{"compound": "rhombohedral Li2WS3", "space_group": "R-3c, no. 167", "method": "PET-OMat-S (machine-learned potential)", "isotropic shear modulus μ (Hill approximation) [GPa]": 57.01, "Hill-averaged Young's modulus [GPa]": 138.4, "elastic stiffness constant C11 [GPa]": 146.9, "elastic stiffness constant C12 [GPa]": 38.24, "elastic stiffness constant C13 [GPa]": 50.47, "elastic stiffness constant C33 [GPa]": 154.3}
{"compound": "stannite Cu2CdGeSe4", "space_group": "I-42m, no. 121", "observed": "band gap 1.29 eV (α, stannite type)", "method": "DFT-HSE06", "calculated E_gap [eV]": 1.0}